Simulation summary

Task: estimate the r²SCAN + a Boltzmann size-effect model result for θ-Ga2Cu [P4/mmm] ((001) top surface, current along [100], single crystal with fully diffuse surfaces) (remark: not checked against measurements; its bulk resistivity comes from a calculation that missed its lab check).
Answer: 295 K resistivity of a square nanowire, 5 nm × 5 nm cross-section 18.1 uOhm cm, 295 K resistivity of a square nanowire, 10 nm × 10 nm cross-section 12.3 uOhm cm and 295 K resistivity of a square nanowire, 20 nm × 20 nm cross-section 9.35 uOhm cm